barium zincate (C2/c); r²SCAN; mass per unit volume 5.30 g/cm³; cohesive energy per atom 4.37 eV atom⁻¹
H2B2P2O7 (C2); r²SCAN; mass per unit volume 2.35 g/cm³; E_compound − E_competing phases 39 meV atom⁻¹; cohesive energy per atom 5.35 eV atom⁻¹
Rb2KNaTe4 (P-6m2); PBE; mass per unit volume 3.46 g/cm³; E_compound − E_competing phases 49 meV atom⁻¹; cohesive energy per atom 2.43 eV atom⁻¹
KMgI3 (R-3c); r2SCAN+rVV10; mass per unit volume 3.99 g/cm³; cohesive energy per atom 2.77 eV atom⁻¹